Simulation summary

## GaIrPdZn (P4mm, tetragonal)
DFT (r2SCAN) results
DOS at E_F with SOC: 0.23 per eV per atom

## AlCr₄W (F4̄3m, cubic)
DFT (r2SCAN) results
DOS at E_F with SOC: 0.52 per eV per atom
cohesive energy per atom with spin-orbit coupling (SOC): 4.05 eV per atom

## Mg4Au2Ga3 (P-1)
DFT (r2SCAN) results
DOS at E_F with SOC: 0.27 per eV per atom

## Sb₂Sn₃Te (Fddd, orthorhombic)
r²SCAN+rVV10 results
DOS at E_F with SOC: 0.46 per eV per atom

## Au₂Cu₅Zn₄ (C2/m, monoclinic)
DFT (r2SCAN) results
DOS at E_F with SOC: 0.28 per eV per atom

## Sc5HfNi6 (Immm)
DFT (r2SCAN) results
DOS at E_F with SOC: 0.73 per eV per atom
cohesive energy per atom with spin-orbit coupling (SOC): 4.92 eV per atom

## PtSn₄Sr (Cmcm, orthorhombic)
DFT (r2SCAN) results
DOS at E_F with SOC: 0.42 per eV per atom

## AuSe₂ (Pma2, orthorhombic)
DFT (r2SCAN) results
DOS at E_F with SOC: 0.04 per eV per atom

## Cl₅CuK₂Tl (P4/mmm, tetragonal)
r²SCAN+U+rVV10 results
DOS at E_F with SOC: 0.25 per eV per atom

## LaTaNbGe2 (I-4m2)
DFT (r2SCAN) results
DOS at E_F with SOC: 0.33 per eV per atom

## CrFe₃Pt₁₂ (P4/mmm, tetragonal)
DFT (r2SCAN) results
DOS at E_F with SOC: 0.89 per eV per atom
cohesive energy per atom with spin-orbit coupling (SOC): 5.23 eV per atom

## Al₃Ir₂NiTi₃ (P6̄2m, hexagonal)
DFT (r2SCAN) results
DOS at E_F with SOC: 0.20 per eV per atom
cohesive energy per atom with spin-orbit coupling (SOC): 5.53 eV per atom

## NiTeY₂ (Cmcm, orthorhombic)
DFT (r2SCAN) results
DOS at E_F with SOC: 0.59 per eV per atom

## HfMoRhZr (P4mm, tetragonal)
DFT (r2SCAN) results
DOS at E_F with SOC: 0.80 per eV per atom

## Bi₂CrY₆ (P6̄2m, hexagonal)
r²SCAN+rVV10 results
DOS at E_F with SOC: 0.51 per eV per atom

## Bi₃CaO₇ (Pnma, orthorhombic)
DFT (r2SCAN) results
DOS at E_F with SOC: 0.27 per eV per atom

## Y5SnTe4 (I4/m)
r²SCAN+rVV10 results
DOS at E_F with SOC: 0.44 per eV per atom

## AlAu₂Ti (P4/mmm, tetragonal)
DFT (r2SCAN) results
DOS at E_F with SOC: 0.47 per eV per atom

## Sr2Pd3PtSb4 (P-4m2)
DFT (r2SCAN) results
DOS at E_F with SOC: 0.41 per eV per atom

## Bi2Sn4Se7 (C2/m)
r²SCAN+rVV10 results
DOS at E_F with SOC: 0.08 per eV per atom

## HfIn₂Pd₃ (Cmmm, orthorhombic)
DFT (r2SCAN) results
DOS at E_F with SOC: 0.30 per eV per atom

## B₂La₃Pt₁₃ (P6/mmm, hexagonal)
DFT (r2SCAN) results
DOS at E_F with SOC: 0.67 per eV per atom
cohesive energy per atom with spin-orbit coupling (SOC): 5.87 eV per atom

## Au₁₁In₉ (C2/m, monoclinic)
DFT (r2SCAN) results
DOS at E_F with SOC: 0.27 per eV per atom

## Ni₂PdPt₂ (C2/m, monoclinic)
DFT (r2SCAN) results
DOS at E_F with SOC: 0.95 per eV per atom

## AgIr₂Y₄ (R3̄m, rhombohedral)
DFT (r2SCAN) results
DOS at E_F with SOC: 0.60 per eV per atom

## Ca₂CdO₆Os (R3, rhombohedral)
DFT (r2SCAN) results
DOS at E_F with SOC: 0.36 per eV per atom

## Ag2Au2Al (Cmc21)
DFT (r2SCAN) results
DOS at E_F with SOC: 0.29 per eV per atom

## RhPtGa3 (Immm)
DFT (r2SCAN) results
DOS at E_F with SOC: 0.30 per eV per atom

## Ag₃PtZn₄ (P4/mmm, tetragonal)
DFT (r2SCAN) results
DOS at E_F with SOC: 0.24 per eV per atom

## HgNi₄Np (F4̄3m, cubic)
DFT (r2SCAN) results
DOS at E_F with SOC: 0.48 per eV per atom

## Ca2Rh4ZnSn3 (P-4m2)
DFT (r2SCAN) results
DOS at E_F with SOC: 0.43 per eV per atom

## GaPt₃Zn₂ (Cmmm, orthorhombic)
DFT (r2SCAN) results
DOS at E_F with SOC: 0.21 per eV per atom